Calculated properties

Formula; Space group; Case; observed; Theory; Remark; Work function [eV]
SrMgGe; Pnma; (1 0 0)-oriented surface, slab thickness = 15.5 Å; -; DFT-LDA; -; 4.25
La4Zn3Ga; R-3m; (11-20) surface, 13.1 Å film; -; r2SCAN+SOC; doubtful: the cell's symmetry or starting geometry may have kept it from a lower structure; 3.11
MnCoNiSe3; -; sheet; -; r2SCAN meta-GGA; doubtful; 5.15
W5Mo3; R32; (10-10)-oriented surface, slab thickness = 8.2 Å; -; r2SCAN meta-GGA; -; 4.43
Pu2O3; P-3m1; (0001) surface, 11.7 Å film; -; GGA-PBEsol; doubtful; 3.31
LaNiSiN; P4/nmm; (100) surface, 7.6 Å film; -; DFT-LDA; -; 3.13
Co2BiO6; P-31m; (11-20)-oriented surface, slab thickness = 9.7 Å; -; GGA-PBEsol; -; 6.26
CaAg2GaS4; I-42m; (1 0 0)-oriented surface, slab thickness = 10.2 Å; -; DFT-LDA; -; 6.28
HfN; P63/mmc; (10-10)-oriented surface, slab thickness = 13.5 Å; HfN (Fm-3m): work function 3.7 eV; MS-B86bl; -; 3.69
PtFeO2; -; slab model of the (11-20) surface, film thickness ~8 Å, plane indexed on the ordered lattice, Co replacing the outermost Fe atoms; -; HSE03; doubtful: this k-mesh is coarse for a metal; 4.70
Pd3In; Pmmn; (1 0 0)-oriented surface, slab thickness = 4.6 Å; -; r2SCAN meta-GGA; -; 4.77
La2Pd6B; P-3m1; (0001)-oriented surface, slab thickness = 15.9 Å; -; GAM; -; 3.69
Nb3As2P; Imm2; (010) surface, 5.1 Å film; -; GAM; -; 4.46
Hf2VC3; I4/mmm; (1 1 0)-oriented surface, slab thickness = 6.7 Å; -; r2SCAN+SOC; -; 3.59
Ti5O2; C2/c; (0 0 1)-oriented surface, slab thickness = 13.4 Å; -; r2SCAN+rVV10; -; 3.13
Ti5PtZn2; I4/mmm; (1 0 0)-oriented surface, slab thickness = 5.7 Å; -; HISS; -; 4.07
Hf2IrPd; C2/m; (0 0 1)-oriented surface, slab thickness = 13.3 Å; -; GGA-PBEsol; -; 4.43
TiPd; -; slab model of the (100) surface, ca. 11 Å thick, outermost palladium exchanged for platinum; -; r2SCAN meta-GGA; -; 4.09
TiMnIrZn; F-43m; (110) surface, 8.5 Å film; -; r2SCAN meta-GGA; doubtful; 4.58
Ba5Sr4Mg; P4/mmm; (110) surface, 6.1 Å film; -; r2SCAN meta-GGA; -; 2.37
SiC; Amm2; (010) surface, 6.3 Å film; SiC (hexagonal, P63mc): work function 4.4 eV (300 K); GGA-PBEsol; -; 4.51
Mn5Co6Si; Immm; (001) surface, 11.9 Å film; -; HSE06 hybrid DFT; doubtful; 4.27
SrGaN; P4/nmm; (100) surface, 9.4 Å film; -; HSE06 hybrid DFT; doubtful: this k-mesh is coarse for a metal; 2.77
MnPd2Ga; -; slab model of the (100) surface, ~8 Å slab cut parallel to {110} of the tetragonal parent structure, with Al occupying the outermost Ga sites; -; r2SCAN meta-GGA; -; 4.42
SrAu5Zn; I-4m2; (1 0 0)-oriented surface, slab thickness = 3.6 Å; -; GGA-PBEsol; -; 4.89
CaAg2Ga; R-3m; (10-10) surface, 5.2 Å film; -; r2SCAN meta-GGA; -; 3.22
CaNiSi2; -; slab model of the (11-20) surface, film thickness ~8 Å, plane indexed on the ordered lattice, La replacing the outermost Ca atoms; -; GGA-PBEsol; -; 3.64
Ti3Zn2Ga; P4/mmm; (1 1 0)-oriented surface, slab thickness = 7.9 Å; -; DFT-LDA; -; 3.74
Cu4Al; P-3m1; (0001)-oriented surface, slab thickness = 20.3 Å; -; GGA-PBEsol; doubtful; 5.06
Sc4Au3Sn; R-3m; (10-10)-oriented surface, slab thickness = 6.9 Å; -; GGA-PBEsol; -; 3.56
V6Mo2Mn; C2/m; (0 0 1)-oriented surface, slab thickness = 6.3 Å; -; MS1; -; 3.53
ScPt2Zn2Ga2; R-3m; (0001)-oriented surface, slab thickness = 6.9 Å; -; r2SCAN+SOC; -; 4.22